the Si diffusion step via Si(0)–Si(2+)–O at the Si(001)–SiO$_{2}$ interface with roughness (entry 27, with Si–Si distance 2.45 Å and Si–O–Si angle 142°) was studied in PET-MAD (a learned potential), where its formation energy relative to the atom in crystalline Si equals 3.02 eV and its energy change in the hop equals -0.676 eV.